Simulation summary

Σ5 (310)[001] symmetric tilt grain boundary in rock-salt HfN | RPBE (remark: not checked against measurements; a lower structure may exist) | work of separation: 1.84 J m-2
Σ43 (761)[-111] symmetric tilt grain boundary in fcc Cu | RPBE (remark: not checked against measurements) | work of separation: 2.13 J m-2
14.3 O atoms per nm² between two CsCl-type RhAl(110) crystals, stack given from the bottom upwards, close-packed rows aligned | r2SCAN meta-GGA (remark: this method missed its lab check; an idealized interface; the parted faces rebuild) | work of separation at the weakest cut: 1.73 J m-2
the Σ25 (710)[001] symmetric tilt grain boundary in rock-salt TiN | RPBE (remark: not checked against measurements) | work of separation: 0.84 J m-2
the Σ21 (4-21)[11-2] symmetric tilt grain boundary in L12 Al3Sc | r2SCAN meta-GGA (remark: not checked against measurements) | work of separation: 2.17 J m-2
Σ3 (44-5)/(-2-27)[1-10] asymmetric tilt grain boundary in CsCl-type IrAl | RPBE (remark: not checked against measurements) | work of separation: 3.57 J m-2
Σ17(410)[001] symmetric tilt grain boundary of fcc aluminum | RPBE (remark: not checked against measurements) | work of separation: 1.36 J m-2
the C40 TaSi2(0001) / 3.4 O atoms per nm² / C40 TaSi2(0001) junction, listed from the bottom up, close-packed rows parallel | r2SCAN meta-GGA (remark: this method missed its lab check; an idealized interface; the parted faces rebuild) | work of separation at the weakest cut: 2.96 J m-2
Σ9 (110) twist grain boundary in fcc Rh | RPBE (remark: not checked against measurements; the cut leaves faces that lie above the crystal's plain ones) | work of separation: 3.06 J m-2
Σ13 coincidence site lattice (510)[001] symmetric tilt boundary in body-centred cubic Mo | RPBE (remark: not checked against measurements) | work of separation: 4.21 J m-2
Σ9 (111)/(-1-15)[1-10] asymmetric tilt grain boundary in bcc Nb | RPBE (remark: not checked against measurements; may depend on the cell's size) | work of separation: 3.20 J m-2
Σ33(118)[1-10] symmetric tilt GB in bcc W | RPBE (remark: not checked against measurements) | work of separation: 5.10 J m-2
the Σ5 (310)[001] symmetric tilt grain boundary in C11b WSi2 | DFT (PBEsol) (remark: not checked against measurements) | work of separation: 4.23 J m-2
bcc Mo(110) / 7.5 F atoms per nm² / CsCl-type NiAl(110) junction, bottom-up sequence, lattice matching 9:6 (surface cells), largest strain 2.5%, in-plane rotation of close-packed rows 16° per successive crystal | RPBE (remark: the same calculation in r2SCAN missed its lab check; an idealized interface; the parted faces rebuild; a lower structure may exist) | work of separation at the weakest cut: 1.03 J m-2
the Σ29 (423)[11-2] symmetric tilt grain boundary in fcc Au | DFT (PBEsol) (remark: not checked against measurements) | work of separation: 1.77 J m-2
the Σ7 (111) twist grain boundary in fcc Ir | RPBE (remark: not checked against measurements) | work of separation: 3.40 J m-2
Σ33 (714)[11-2] symmetric tilt grain boundary in diamond-cubic Si | HSE06 hybrid DFT (remark: not checked against measurements; may depend on the cell's size) | work of separation: 2.80 J m-2
Σ = 17 [1-10] symmetrical tilt boundary on the (334) plane of b.c.c. Fe | RPBE (remark: not checked against measurements) | work of separation: 3.34 J m-2
the FeB-type TiSi(010) / 3.1 O atoms per nm² / FeB-type TiSi(010) junction, listed from the bottom up, close-packed rows parallel | DFT (PBEsol) (remark: the same calculation in r2SCAN missed its lab check; an idealized interface; the parted faces rebuild; a lower structure may exist) | work of separation at the weakest cut: 3.08 J m-2
the CsCl-type RuSi(110) / 6.7 F atoms per nm² / CsCl-type RuSi(110) junction, listed from the bottom up, close-packed rows parallel | r2SCAN meta-GGA (remark: this method missed its lab check; an idealized interface; the parted faces rebuild; a lower structure may exist) | work of separation at the weakest cut: 2.03 J m-2
(20-21) TB in WC (WC type) | r2SCAN meta-GGA (remark: not checked against measurements) | work of separation: 5.10 J m-2
(11-26) twin in WC-type TaN | RPBE (remark: not checked against measurements) | work of separation: 3.23 J m-2
the MnP-type NiSi(010) / 12.3 F atoms per nm² / MnP-type NiSi(010) junction, listed from the bottom up, close-packed rows parallel | DFT (PBEsol) (remark: the same calculation in r2SCAN missed its lab check; an idealized interface; a small or negative work is unsure) | work of separation at the weakest cut: 0.14 J m-2
the Σ87 (11 -7 2)[11-2] symmetric tilt grain boundary in bcc Ta | DFT (PBEsol) (remark: not checked against measurements; may depend on the cell's size) | work of separation: 4.15 J m-2
(410)[001] Σ17 STGB in CsCl-structured RuAl | r2SCAN meta-GGA (remark: not checked against measurements; a lower structure may exist) | work of separation: 3.63 J m-2
β-Ga2O3 (-201) twin boundary | HSE06 hybrid DFT (remark: not checked against measurements) | work of separation: 1.64 J m-2
(312) twin boundary in rutile SnO2 | r2SCAN meta-GGA (remark: not checked against measurements; a lower structure may exist; may depend on the cell's size) | work of separation: 2.00 J m-2
(113)[1-10] symmetric tilt grain boundary in MoSi2 with the C11b structure | r2SCAN meta-GGA (remark: not checked against measurements) | work of separation: 3.18 J m-2
Σ11 (332)[1-10] symmetric tilt grain boundary in rock-salt MgO | DFT (PBEsol) (remark: not checked against measurements) | work of separation: 3.61 J m-2
(11-23)[1-100] STGB in hcp Hf | DFT (PBEsol) (remark: not checked against measurements; the boundary is a wide layer) | work of separation: 3.45 J m-2
Σ59 (553)[1-10] symmetric tilt grain boundary in rock-salt ZrN | RPBE (remark: not checked against measurements; the cut leaves faces that lie above the crystal's plain ones) | work of separation: 2.82 J m-2
the (30-34)[1-210] symmetric tilt grain boundary in hcp Zr | r2SCAN meta-GGA (remark: not checked against measurements; r2SCAN puts another bulk phase lower; may depend on the cell's size) | work of separation: 2.92 J m-2